With DFT (LDA), we obtain for the (010) surface of Ga3AlN3P [Cm] (5.0 Å film) a valence band maximum below the vacuum level of 5.6 eV.
With rigid-ion Morse (force field), we obtain for ZrTi3O8 [I-42m] (remark: doubtful: the cell and its end members may not have kept one structure) an excess enthalpy over a mechanical mixture of P42/nmc ZrO2 and P42/nmc TiO2 of 71.84 meV atom⁻¹.
With DFT (PBEsol), we obtain for the (010) surface of cotunnite (PbCl2) [Pnma] (9.0 Å film) a mean nearest-neighbour distance of 2.762 Å, a film thickness measured between the outermost atomic centers of 7.825 Å and a minimum atomic pair distance r_min of 2.708 Å.
In the lab, InGaO3 (β-Ga2O3 type, C2/m) shows a band gap of 3.3 eV (approximate). With HSE06@PBE, we obtain for InGaO3 [R-3, rhombohedral] a computed direct gap E_g,dir of 3.536 eV.
Calculations on ordered In0.5Al0.5As0.25Sb0.75 [Pm, monoclinic] with DFT (PBEsol) yield an isotropic aggregate V_S of 2.177 km s⁻¹ and a Debye temperature from elastic constants of 232.5 K.
Calculations on HfSnSiGeO8 [I-4m2] with DFT (PBEsol) yield a direction-averaged hole mass m_h (harmonic mean) of 2.230 m_0, a polycrystalline shear modulus in the Voigt-Reuss-Hill approximation of 89.65 GPa, a Young's modulus (Voigt–Reuss–Hill average) of 235.6 GPa, a C11 of 380.4 GPa, a C12 of 75.19 GPa and a C13 of 143.5 GPa.
Calculations on a Co substitutional on Ni in AgNiAl [I4mm, tetragonal] (1 out of 9) with DFT (PBE) yield a density of states within about 0.4 eV of the Fermi energy of 0.433 states/eV per atom, a spin polarization P close to the Fermi level of -5.12 %, a cell spin magnetic moment of 0.668 μB and a max. atomic spin moment m_s of 0.610 μB.
Calculations on MoGeO4 [Cmmm] with DFT (PBE) (remark: not the ground state) yield a density of states within about 0.2 eV of the Fermi energy of 0.392 states/eV per atom, a spin polarization P close to the Fermi level of 73.17 % and a max. atomic spin moment m_s of 0.895 μB.
With DFT (PBE), we obtain for Pb substituting for Al (site 1 of 2) in GaAl5N6 [P31m] (1 in 15) a cell spin magnetic moment of 0.925 μB and a max. atomic spin moment m_s of 0.159 μB.
Calculations on an Ag substitutional on Sn in rocksalt SnSe (1 out of 16) with DFT (PBE) yield a substitution energy E_sub of 0.7 eV.
Calculations on the (100) surface of MnP [Pnma] (7.7 Å film) with DFT (PBEsol) yield an E_vac − E_F of 4.9 eV.
With r2SCAN+rVV10, we obtain for a (100)-oriented ThFe2CSi surface [Cmcm, orthorhombic] (t_film = 3.9 Å) (remark: doubtful: it includes the strain energy of another functional's geometry) a specific surface energy of 2.5 J m-2.
Calculations on a neutral missing Si atom in α-WSi2 (supercell size: 27 atoms, chemical potential limit: Si-rich) with DFT (LDA) yield a formation energy of 2.9 eV.
Calculations on a (001) surface slab of Co2GaAs (~9 Å thick, indexed on the ordered crystal's axes, outermost Co replaced by Pt) with DFT (PBE) (remark: doubtful) yield a computed band gap E_g of 0.0 eV.
With DFT (PBEsol), we obtain for the (11-20) surface of Ga3Al2P5 [R3m] (3.9 Å film) a CBM depth below vacuum of 3.8 eV.
With DFT (PBE), we obtain for a neutral Li interstitial in SrIn2P2 [P63/mmc] (30-atom cell) (remark: doubtful) a cell spin magnetic moment of 0.136 μB and a max. atomic spin moment m_s of 0.003 μB.